First-principles data

K2CuBi (space group Cmcm) by r2SCAN+rVV10 (remark: without LO-TO splitting) -> highest zone-center phonon 222 cm-1
CuBeSi (space group #129) by r²SCAN -> magnetic moment 0.00 μB/atom
Sn2OS (space group #129) by HSE06 -> theoretical band gap 1.52 eV
LiSn6Te2 (space group #164) by PBEsol -> density 6.52 g/cm³, states at Fermi level 0.49 per eV per atom
2H-LiNbS2 (space group P63/mmc) by r²SCAN -> mean mass of the heavier carrier 0.62 mₑ
WO2Cl2 (space group Fmm2) by r2SCAN+D4 -> lowest optical vibration 121 cm⁻¹, highest vibration at Γ, with the longitudinal shift 929 cm⁻¹, total width of the hyperbolic ranges 345 cm⁻¹, lowest polar vibration 121 cm⁻¹
Li3Al2 (space group #166) by r²SCAN -> logarithmic mean energy of the phonons that couple in r2SCAN 25.3 meV, product of λ and the phonons' mean square energy in r2SCAN 259 meV²
AlSnO3 (space group #162) by r2SCAN+rVV10 -> formation energy -2.42 eV/atom
TiGePo (space group P4/nmm) by r²SCAN -> theoretical band gap 0.00 eV
Ti3C2As (space group #194) by anisotropic Eliashberg theory in PBEsol -> superconducting temperature by anisotropic Eliashberg theory 7.1 K
Bi2Ga2Se5 (space group #164) by r2SCAN+D4 -> volume 27.4 Å³/atom
RaPdH3 (space group #139) by HSE06 -> formation energy -0.49 eV/atom
Ba2PtBi2 (space group #71), wavelength: 633, thickness: 10 by PBEsol -> yellowness b* 7, chroma C* 9, share of sunlight that a flat surface absorbs 53 %, transmittance of daylight through a film 10 nm thick 25 %, width of the hyperbolic range of photon energy 0.11 eV, contrast of the reflectance between polarisations at 633 nm 13 points
CsCl-type silver bromide by r²SCAN -> magnetic moment 0.00 μB/atom
Hg3AlOF7 (space group #156) by G0W0@r2SCAN -> least direct gap by G0W0 from r2SCAN 4.11 eV, excess of the least direct gap over the band gap by G0W0 from r2SCAN 0.25 eV
CaTiN2 (space group #59) by HSE06 -> theoretical band gap 1.92 eV
Mg2W3O8 (space group #186) by r²SCAN -> magnetic moment 0.00 μB/atom
CsCl-type ThBi by r²SCAN -> formation energy -0.66 eV/atom
uranyl selenite (UO2(SeO3)) (space group #11) by r2SCAN+rVV10 -> theoretical least direct gap 2.43 eV
LaCuO3 (space group R-3c) by r²SCAN -> magnetic moment 0.00 μB/atom
Nb6Cu4Ga3 (space group #19) by PBEsol -> spin polarisation of the current, negative for the minority spin 0.0 %
CaZn4Al2Ge2 (space group P4/mmm) by r²SCAN -> formation energy -0.15 eV/atom
GaAl2Se3Br2 (space group #164) by r2SCAN+D4 -> density 4.01 g/cm³
AgZnPO4 (space group I-4) by PBEsol -> electronic permittivity 3.35, lowest optical vibration at Γ 49 cm⁻¹, highest vibration at Γ, with the longitudinal shift 1065 cm⁻¹, mean frequency of the polar vibrations 96 cm⁻¹